WCl5 adsorbed on a full inhibitor layer of acetic acid (bound by AcOH + NH2* → C2H3O2* + NH3; 4.3 per nm²) on a-Si₃N₄ slab terminated by NH₂ (4.3 nm⁻²) and NH (4.3 nm⁻²) (A = 1.16 nm² per cell) was studied in optB88-vdW//r²SCAN+rVV10 (remark: not checked against measurements; one patch of a glass that a learned potential made; the slab has a lower form), where its E_ads of the molecule (negative = bound) equals -1.06 eV. Within PBE0-D3(BJ)//ωB97X-D3(BJ), the gas-phase dissociative electron attachment e⁻ + nacnac → CH3NC(CH3)CHC(CH3)NCH2⁻ + H (parent molecule: the neutral radical of the N,N'-dimethyl-2,4-pentanediiminato ligand) (remark: not checked against measurements) is found to have an Eth (thermochemical, 0 K) of 1.52 eV. an antiparallel bilayer of CdI2-type PbCl2 on InSe in AbbA CbA stacking (sites lettered from the bottom, anions in capitals, strained to a common lattice) was studied in HSE06-D3(BJ) on r²SCAN+rVV10 geometries (remark: not checked against measurements; sensitive to the layer spacing, which this method didn't relax), where its energy difference from the AbbA BaC stacking order equals -1.60 meV per unit cell. An In atom (bonded to 6 O; to 5 O without the defect; 3.97 Å from the defect) at interstitial H (charge -1; as a hydroxyl; nearest metals In at 2.4 Å, In at 2.5 Å, In at 2.6 Å, In at 2.7 Å and In at 2.9 Å) in amorphous multicomponent oxide with In, Ga and Zn cations in a mole ratio of 10:1:1 was studied in DFT (r2SCAN) (remark: such values missed their lab check, which had only other elements; a learned potential made the glass; the structure isn't a minimum in HSE06; it may ionize in a larger cell; metals trap two of the electrons, and in HSE06 such forms are almost never as stable as charge +1; includes a lasting rearrangement of the glass), where its ¹¹⁵In nuclear quadrupole coupling constant (C_Q) equals 125 MHz and its EFG asymmetry parameter η equals 0.57. Within hybrid DFT (HSE06), the Tiᵢ defect in 4H-SiC (space group P6₃mc, no. 186) (4H polytype, charge +3, spin 1/2, about Cs symmetry, nucleus: C with 4 Si at 1.91 to 2.13 Å and 1 Ti at 1.96 Å, 1.96 Å from the atom with the most spin) is found to have an A(¹³C) principal value (smallest in magnitude) of -0.32 MHz, a principal ¹³C hyperfine coupling constant of intermediate magnitude of -3.98 MHz, an A(¹³C) principal value (largest in magnitude) of -8.46 MHz and a core-polarization correction to the ¹³C Fermi-contact hyperfine coupling of -1.04 MHz. Within DFT (r2SCAN), an O atom (bonded to 1 In, 1 Ga and 2 Zn; 3.17 Å from the defect) at an O vacancy (charge +2; the missing O was bonded to 2 In and 1 Zn; nearest metals Zn at 2.0 Å, In at 2.5 Å, In at 2.6 Å, Zn at 2.8 Å and Zn at 3.0 Å) in amorphous InGaZnO4 (cooled at 270 K/ps) (remark: such values missed their lab check; a learned potential made the glass; includes a lasting rearrangement of the glass; the sign means little, as η is near 1) is found to have a nuclear quadrupole coupling constant C_Q of ¹⁷O of -2.26 MHz and an EFG asymmetry parameter η of 0.92. Within PBE0-D3(BJ)//ωB97X-D3(BJ), an intermediate in the gas-phase exchange of ligands between TaCl₅ and AlI₃ to give TaCl₄I and AlClI₂ (singlet, with both the reactant and the product bonds) (remark: not checked against measurements) is found to have a 298 K enthalpy referenced to the isolated reactants of -88.5 kJ/mol. Pd₄La₃Si₄ (space group Immm, no. 71) (r2SCAN-relaxed structure, a < b < c) was studied in hybrid DFT (HSE06), where its (ρ₀λ)_a, constant mean free path equals 12.5 ×10⁻¹⁶ Ω m², its resistivity–mean free path product for transport along b, constant-λ approximation equals 16.2 ×10⁻¹⁶ Ω m², its ρλ along the c axis at constant λ equals 28.8 ×10⁻¹⁶ Ω m² and its ρλ product (constant mean free path, from the direction-averaged conductivity) equals 17.0 ×10⁻¹⁶ Ω m². Within dielectric-dependent range-separated hybrid r²SCAN, an adatom of F on the Se face of free-standing Janus 2H-MoSSe monolayer (remark: such values missed their lab check) is found to have an ε(+1/0) − Ev of 0.51 eV, an Ec − ε(+1/0) of 2.09 eV, a CTL (+1/0) w.r.t. vacuum of -5.83 eV, an ε(0/−1) − Ev of 1.10 eV, an Ec − ε(0/−1) of 1.49 eV and a CTL (0/-1) w.r.t. vacuum of -5.23 eV. Within DFT (r2SCAN), an extra Ga atom in amorphous In2O3 (charge +3, mean over cells' lowest sites) (remark: a learned potential made the glass) is found to have a Bader charge of Ga of 1.92 e and a total magnetic moment of 0 μ_B. Within ωB97X-D3(BJ), gaseous iPr (name: isopropyl radical) is found to have a shortest C–H bond length of 1.084 Å, a length of the longest C–H bond of 1.102 Å and a bond distance R(C-C) of 1.489 Å. Within r²SCAN-D4//ωB97X-D3(BJ), gas-phase RuH(CO)⁺ production via e⁻ + RuH(CO)₂ → RuH(CO)⁺ + CO + 2e⁻ (remark: not checked against measurements) is found to have an Eth (thermochemical, 0 K) of 10.05 eV.